Simulation summary

We ran r2SCAN meta-GGA on an interstitial O2 molecule in amorphous In-Ga-Zn oxide (In:Ga:Zn = 3:2:1) (void-adjacent site average) (remark: a learned potential made the glass; not checked against measurements; it may sooner change its charge at most sites; a lower hop is often missed; one hop doesn't show how mobile it is; the sites that gave a value needn't be typical) and found that its lowest barrier for an elementary O2 migration step at charge 0 is 1.82 eV.

When the molecular N2 interstitial defect in a-InGaZnO4 cooled at a rate of 3 K ps⁻¹ (void-adjacent site average) is calculated with HSE06 hybrid DFT (remark: a learned potential made the glass; not checked against measurements; a lower hop is often missed; one hop doesn't show how mobile it is), the lowest barrier for an elementary N2 migration step at charge 0 is 1.72 eV.

When interstitial O in amorphous In-Ga-O with an In/Ga atomic ratio of 1/1 (per-site values, averaged) is calculated with HISS (remark: a learned potential made the glass; not checked against measurements; it may sooner change its charge at some sites; a lower hop is often missed), the lowest single-hop barrier (charge -2, the spare oxide ion moves on) is 0.98 eV.

We ran r2SCAN meta-GGA on an extra H atom placed interstitially in amorphous In-Ga-Sn-Zn oxide with In:Ga:Sn:Zn = 2:1:1:2 (per-site values, averaged) (remark: a learned potential made the glass; not checked against measurements) and found that its minimum one-hop energy barrier, proton to another O atom, q = +1 is 0.72 eV.

When oxygen vacancy in amorphous gallium–tin oxide (Ga:Sn atomic ratio 1:1) (per-site values, averaged) is calculated with HISS (remark: a learned potential made the glass; not checked against measurements), the lowest vacancy hopping barrier for a single hop in the +2 charge state is 0.75 eV.

When O interstitial in amorphous In-Ga-Zn-O (In:Ga:Zn = 1:2:1) (mean over 4 sites with 2 In + 1 Ga + 1 Zn around the defect's anion) is calculated with HSE06 hybrid DFT (remark: a learned potential made the glass; not checked against measurements; it may sooner change its charge at some sites; a lower hop is often missed), the lowest single-hop barrier (charge -2, the spare oxide ion moves on) is 0.74 eV.

We ran HSE06 hybrid DFT on an interstitial N2 molecule in amorphous In-Ga-Zn oxide (In:Ga:Zn = 1:1:2) (void-adjacent site average) (remark: a learned potential made the glass; not checked against measurements; a lower hop is often missed; one hop doesn't show how mobile it is) and found that its lowest barrier for an elementary N2 migration step at charge 0 is 1.97 eV.

We ran HSE06 (relaxed in HSE06) on oxygen vacancy in amorphous indium–tin oxide (In:Sn atomic ratio 9:1) (per-site values, averaged) (remark: a learned potential made the glass; not checked against measurements) and found that its lowest vacancy hopping barrier for a single hop in the +2 charge state is 0.58 eV.

We ran HSE06 (relaxed in HSE06) on O interstitial in amorphous In-Ga-Zn-O (In:Ga:Zn = 1:1:4) (per-site values, averaged) (remark: a learned potential made the glass; not checked against measurements; it may sooner change its charge at some sites; a lower hop is often missed) and found that its lowest single-hop barrier (charge -2, the spare oxide ion moves on) is 0.72 eV.

When H interstitial in amorphous In-W-Zn-O (In:W:Zn = 3:1:2) (per-site values, averaged) is calculated with HISS (remark: a learned potential made the glass; not checked against measurements; in r2SCAN it would probably ionise first at some sites), the lowest single-jump barrier, M–H → M′–H, charge -1 is 0.96 eV.

When an O vacancy in amorphous Ga-Zn oxide (Ga:Zn = 1:1) (mean over 14 sites with 2 Ga + 1 Zn around the O site) is calculated with HSE06 hybrid DFT (remark: a learned potential made the glass; not checked against measurements), the lowest vacancy hopping barrier for a single hop in the +2 charge state is 0.83 eV.

We ran HISS on Cl interstitial in amorphous In-Ga-Zn-O (In:Ga:Zn = 4:1:1) (per-site values, averaged) (remark: a learned potential made the glass; not checked against measurements; a lower hop is often missed; one hop doesn't show how mobile it is) and found that its minimum migration barrier for a single Cl hop in the -1 charge state is 1.71 eV.

When O interstitial in amorphous In-Ga-Zn-O (In:Ga:Zn = 1:3:2) (per-site values, averaged) is calculated with DD-PBE0 (remark: a learned potential made the glass; not checked against measurements; it may sooner change its charge at most sites; a lower hop is often missed), the lowest single-hop barrier (charge 0, the O-O bond passes to another pair of O) is 1.55 eV.

When H interstitial in amorphous In-Si-Zn-O (In:Si:Zn = 3:1:2) (per-site values, averaged) is calculated with HSE06 hybrid DFT (remark: a learned potential made the glass; not checked against measurements; in r2SCAN it would probably ionise first at some sites; a larger cell would probably lower r2SCAN's barrier at some sites), the smallest single-jump barrier for metal-bonded H to form a hydroxyl group, charge state -1 is 1.04 eV.

When an O vacancy holding one H in amorphous In-Ga-Sn oxide (In:Ga:Sn = 1:1:1) (mean over sites) is calculated with DD-PBE0 (remark: a learned potential made the glass; not checked against measurements; in r2SCAN it would probably ionise first at some sites), the smallest single-jump barrier for metal-bonded H to form a hydroxyl group, charge state +1 is 1.28 eV.

We ran HSE06 (relaxed in HSE06) on a substitutional chlorine impurity (Cl_O) in amorphous In-Ga-Zn-O of composition In:Ga:Zn = 2:2:1 (per-site values, averaged) (remark: a learned potential made the glass; not checked against measurements; a lower hop is often missed; one hop doesn't show how mobile it is; the sites that gave a value needn't be typical) and found that its minimum migration barrier for a single Cl hop in the +1 charge state is 1.16 eV.

We ran HISS on interstitial O in amorphous In-Zn-O with an In/Zn atomic ratio of 1/3 (per-site values, averaged) (remark: a learned potential made the glass; not checked against measurements; it may sooner change its charge at some sites; a lower hop is often missed) and found that its lowest single-hop barrier (charge -2, the spare oxide ion moves on) is 0.71 eV.

When oxygen vacancy in amorphous indium–titanium oxide (In:Ti atomic ratio 5:1) (site-averaged, N = 7, O-site neighbors: 3 In) is calculated with HSE06 hybrid DFT (remark: a learned potential made the glass; not checked against measurements), the lowest vacancy hopping barrier for a single hop in the +2 charge state is 0.54 eV.

We ran HSE06 hybrid DFT on O-vacancy defect in a-In-Al-Zn-O of metal composition In:Al:Zn = 3:1:2 (atomic) (average over 6 sites, each O site surrounded by 3 In + 1 Zn) (remark: a learned potential made the glass; not checked against measurements) and found that its lowest vacancy hopping barrier for a single hop in the +2 charge state is 0.65 eV.

When O interstitial in amorphous In-Ga-Zn-O (In:Ga:Zn = 10:1:1) (per-site values, averaged) is calculated with HISS (remark: a learned potential made the glass; not checked against measurements; it may sooner change its charge at most sites; a lower hop is often missed), the lowest single-hop barrier (charge -2, the spare oxide ion moves on) is 0.94 eV and the lowest single-hop barrier (charge 0, the O-O bond passes to another pair of O) is 1.84 eV.

We ran HSE06 (relaxed in HSE06) on the molecular O2 interstitial defect in amorphous GaZnO (Ga/Zn = 5/1) (void-adjacent site average) (remark: a learned potential made the glass; not checked against measurements; it may sooner change its charge at most sites; a lower hop is often missed; one hop doesn't show how mobile it is) and found that its lowest barrier for an elementary O2 migration step at charge 0 is 1.83 eV.

We ran HSE06 (relaxed in HSE06) on interstitial H in amorphous Sn-Zn-O with an Sn/Zn atomic ratio of 1/2 (per-site values, averaged) (remark: a learned potential made the glass; not checked against measurements; only 6 of 18 sites gave a value; in r2SCAN it would probably ionise first at some sites) and found that its smallest single-jump barrier for metal-bonded H to form a hydroxyl group, charge state -1 is 0.86 eV.

When an O vacancy holding one H in amorphous Sn-Zn oxide (Sn:Zn = 1:1) (mean over sites) is calculated with r2SCAN meta-GGA (remark: a learned potential made the glass; not checked against measurements; only 4 of 12 sites gave a value), the lowest single-jump barrier, M–H → M′–H, charge +1 is 1.08 eV.

We ran r2SCAN meta-GGA on a substitutional fluorine impurity (F_O) in amorphous In-Ga-Zn-O of composition In:Ga:Zn = 2:1:3 (per-site values, averaged) (remark: a learned potential made the glass; not checked against measurements; a lower hop is often missed; one hop doesn't show how mobile it is) and found that its minimum migration barrier for a single F hop in the +1 charge state is 1.72 eV.